First-principles data

Within DFT-PBEsol, S-site C in 2H-tungsten disulfide (C_3v-symmetric center with charge -2, 2H host at measured lattice parameters) is found to have a mean separation of the defect's carbon atom from 3 neighbouring tungsten atoms of 2.030 Å.